DFT results

1. MgZrSb, slab cut parallel to the (100) plane, thickness ≈ 11 Å, indices referred to the ordered cell, In substituted for the outermost Mg: r2SCAN DOS near E$_{F}$ (about ±0.2 eV) 0.530 states/eV per atom
2. WTiO$_{4}$ (No. 109): PBEsol compression modulus 252 GPa